Simulation summary

cubic BN, Mg substitutional on B complexed with a S substitutional on N, charge 0, atom: Mg with 6 N at 1.79 to 2.44 Å, 1 S at 2.16 Å and 3 B at 2.16 Å, part of the defect by HSE06 ΔSCF on r²SCAN geometries (remark: such values missed their lab check, which had only other elements; the frozen core may make Mg's shifts 10 to 20% too large) => Mg 2p core-level binding energy shift relative to substitutional Mg on the B site in charge state -1 1.27 eV